Computed values

[MACE-MPA-0 (machine-learned potential)] orthorhombic Ba4BiAsO8 (Cmmm, no. 65), +1.5% [100] uniaxial strain, lateral dimensions fixed: lowest optical phonon at the zone centre (negative if imaginary) = -56.90 cm⁻¹